DFT results

r2SCAN+D3(BJ) predicts that C$_{20}$H$_8$S$_2$ [P2$_1$/c, #14] (remark: doubtful) has a hole mass (harmonic mean over directions) of 2.789 m_e.